Within r²SCAN ΔSCF, an O atom (neighbours In at 2.08 Å (which has 4 O), In at 2.20 Å (5 O), In at 2.23 Å (5 O), In at 2.23 Å (6 O); 2.69 Å from the defect) at an O vacancy holding one H (charge +1; as H on metal; the missing O was bonded to 2 In and 2 Zn; nearest metals Zn at 1.9 Å, In at 2.2 Å, In at 2.3 Å, Zn at 2.7 Å and In at 3.8 Å) in amorphous InZnO_x (In/Zn = 5/1) (remark: not checked against measurements; a learned potential made the glass; without the cell's charged background, about 0.2 eV higher per unit of positive charge) is found to have a core-level O 1s binding-energy shift (relative to its element's mean in the defect-free film) of 0.19 eV.
A substitutional Si impurity at the Y site adjacent to a substitutional F impurity at the O site in cubic Y2O3 [Ia-3] (charge +2, on the Y site with 6 O at 2.25 to 2.33 Å, atom: O with 1 Si at 1.69 Å and 3 Y at 2.42 to 2.54 Å, 1.7 Å from the defect) was studied in r²SCAN ΔSCF (remark: such values missed their lab check), where its core-level O 1s binding-energy shift (relative to the perfect crystal) equals 1.74 eV, its initial-state part of the O 1s shift (relative to the perfect crystal) equals 1.32 eV and its final-state (screening) part of the O 1s shift (relative to the perfect crystal) equals 0.42 eV.
An O atom (neighbours Zn at 1.92 Å (which has 4 O), Zn at 1.92 Å (4 O), Zn at 1.96 Å (4 O), In at 2.15 Å (6 O); 2.64 Å from the defect) at an O vacancy (charge +2; the missing O was bonded to 1 Ga and 2 Zn; nearest metals Zn at 2.3 Å, Zn at 2.4 Å, Ga at 2.5 Å, Zn at 2.9 Å and Ga at 3.0 Å) in amorphous In-Ga-Zn oxide (In:Ga:Zn = 1:3:6) was studied in HSE06 ΔSCF on r²SCAN geometries (remark: not checked against measurements; a learned potential made the glass; without the cell's charged background, about 0.2 eV higher per unit of positive charge), where its core-level O 1s binding-energy shift (relative to its element's mean in the defect-free film) equals 0.17 eV.
An O atom (neighbours Ga at 1.90 Å (which has 4 O), Zn at 1.91 Å (4 O), In at 2.08 Å (5 O); 3.68 Å from the defect) at interstitial H (charge -1; as H on metal; nearest metals Zn at 1.7 Å, Ga at 1.8 Å, In at 2.6 Å, Ga at 3.0 Å and Zn at 3.0 Å) in amorphous In-Ga-Zn-O (In:Ga:Zn = 2:1:3) was studied in HSE06 ΔSCF on r²SCAN geometries (remark: not checked against measurements; a learned potential made the glass; usually not the lowest form at this charge; without the cell's charged background, about 0.2 eV higher per unit of positive charge), where its core-level O 1s binding-energy shift (relative to its element's mean in the defect-free film) equals -0.29 eV.